Calculated properties

compound  symmetry  case  functional  VBM depth below vacuum [eV]
rhombohedral Ti₂RhNiSb₂(112̄0) slab  R3m, no. 160  8.4 Å slab  HSE06  4.4